First-principles data

amorphous-phase InGaZnO4, Ga atom (neighbours O at 1.89, 1.90, 1.93 and 1.94 Å; H at 1.76 Å; nearest metal Zn at 2.81 Å; 1.76 Å from the defect) at interstitial H (charge -1; as H on metal; nearest metals Ga at 1.8 Å, In at 2.0 Å, Ga at 2.9 Å, In at 2.9 Å and In at 3.0 Å) | LAK ΔSCF on r2SCAN geometries (remark: not checked against measurements; a learned potential made the glass; usually not the lowest form at this charge; without the cell's charged background, about 0.2 eV higher per unit of positive charge) | core-level Ga 2p binding-energy shift (relative to its element's mean in the defect-free film) 0.00 eV
beta-Ga2O3 in C2/m, Sn on Ga's site next to a vacancy of O, charge +1, on the O site with 3 Ga at 1.84 to 1.94 Å and the Ga site with 4 O at 1.84 to 1.87 Å, atom: Ga with 5 O at 1.91 to 2.03 Å, 2.1 Å from the defect | PBEsol ΔSCF on r2SCAN geometries (remark: such values missed their lab check, which had only other elements) | core-level Ga 2p binding-energy shift (relative to the same site in the perfect crystal) 0.65 eV | core-level Ga 2p binding-energy shift (relative to the mean over Ga's sites in the perfect crystal) 0.58 eV
amorphous indium gallium zinc oxide with an atomic ratio of In:Ga:Zn = 2:2:1, Ga atom (with a share of the trapped electrons; neighbours O at 1.84, 1.92 and 2.02 Å; nearest metal In at 2.64 Å; 3.41 Å from the defect) at interstitial H (charge -1; as a hydroxyl; nearest metals Ga at 2.7 Å, In at 2.7 Å, In at 2.8 Å, In at 2.9 Å and In at 3.1 Å) | HSE06 ΔSCF on r2SCAN geometries (remark: not checked against measurements; a learned potential made the glass; metals trap two of the electrons, and in HSE06 such forms are almost never as stable as charge +1; without the cell's charged background, about 0.2 eV higher per unit of positive charge) | core-level Ga 2p binding-energy shift (relative to its element's mean in the defect-free film) -0.63 eV
amorphous indium gallium zinc oxide with an atomic ratio of In:Ga:Zn = 1:2:1, Ga atom (with a share of the trapped electrons; neighbours O at 1.86, 1.99, 2.03 and 2.07 Å; nearest metal Ga at 2.61 Å; 1.84 Å from the defect) at an O vacancy (charge 0; the missing O was bonded to 3 Ga; nearest metals Ga at 1.6 Å, Ga at 1.8 Å, Ga at 2.4 Å, Zn at 2.7 Å and Ga at 3.5 Å) | LAK ΔSCF on r2SCAN geometries (remark: not checked against measurements; a learned potential made the glass) | core-level Ga 2p binding-energy shift (relative to its element's mean in the defect-free film) -0.30 eV